[HSE] LiB2N2H11 (No. 14): electronic permittivity = 2.46, refractive index = 1.57, birefringence = 0.023, reflectance below the gap = 0.049, electronic polarisability = 9.38 Å³ per formula unit
[HSE] InLa3S6 (No. 36): electronic permittivity = 5.52, refractive index = 2.35, birefringence = 0.074, reflectance below the gap = 0.162, electronic polarisability = 38.3 Å³ per formula unit
[r²SCAN] BiScV2O8 (P-3m1) (remark: has imaginary modes): electronic permittivity = 4.35, refractive index = 2.09, birefringence = 0.156, reflectance below the gap = 0.124, electronic polarisability = 22.2 Å³ per formula unit, highest polar longitudinal frequency = 1001 cm-1
[r²SCAN+U and HSE06] CoV2O10P2 (No. 14): electronic permittivity = 3.68, ionic permittivity = 5.39, refractive index = 1.92, birefringence = 0.162, reflectance below the gap = 0.099, electronic polarisability = 19.1 Å³ per formula unit
[r²SCAN] PdCaBa3O6 (No. 167): electronic permittivity = 4.79, ionic permittivity = 9.59, refractive index = 2.19, birefringence = 0.045, reflectance below the gap = 0.139, electronic polarisability = 23.6 Å³ per formula unit
[r²SCAN] orthorhombic copper cadmium germanium sulfide: electronic permittivity = 7.84, ionic permittivity = 2.45, refractive index = 2.80, birefringence = 0.127, reflectance below the gap = 0.224, electronic polarisability = 26.3 Å³ per formula unit
[r²SCAN] MnLaBaN4 (No. 11): electronic permittivity = 5.78, ionic permittivity = 14.6, refractive index = 2.41, birefringence = 0.207, reflectance below the gap = 0.170, electronic polarisability = 17.3 Å³ per formula unit
[r²SCAN and r²SCAN+rVV10] HfTeSe4 (No. 12): electronic permittivity = 13.9, ionic permittivity = 42.3, refractive index = 3.73, birefringence = 1.582, reflectance below the gap = 0.333, electronic polarisability = 31.1 Å³ per formula unit